{"formula": "AlEt3 adsorbed on Ge(100)-(2×1), with one OH and one H on each dimer, and every OH on the same side of the row", "case": "molecularly adsorbed at 0.78 per nm²", "xc": "r2SCAN+rVV10", "remark": "at best metastable, as a reacted form is lower in r2SCAN+rVV10", "shortest Al(adsorbate)-O(surface) bond length [angstrom]": 1.91, "largest change in aluminum-carbon bond length on adsorption [angstrom]": 0.037}